{"compound": "wurtzite AlN", "space_group": "P63mc", "system": "Ca on Al's site next to Hf on Al's site, charge +1, spin 1/2, about C1 symmetry, nucleus: Al with 4 N at 1.85 to 1.90 Å, 1.9 Å from the atom with the most spin, the higher in isotropic coupling's size of 2 such", "method": "DD-PBE0 on HSE06 geometries", "remark": "the isotropic part lacks core polarization", "isotropic ²⁷Al hyperfine coupling a [MHz]": -28.4, "axial ²⁷Al hyperfine coupling b (A∥ = a + 2b) [MHz]": 0.85}
{"compound": "α-Al2O3", "space_group": "R-3c", "system": "Ca on Al's site next to Ge on Al's site, charge +2, spin 1, about C1 symmetry, nucleus: Al with 6 O at 1.80 to 2.15 Å, 5.86 Å from the atom with the most spin", "method": "DD-PBE0 on HSE06 geometries", "remark": "the isotropic part lacks core polarization", "isotropic ²⁷Al hyperfine coupling a [MHz]": -13.8, "axial ²⁷Al hyperfine coupling b (A∥ = a + 2b) [MHz]": 0.33}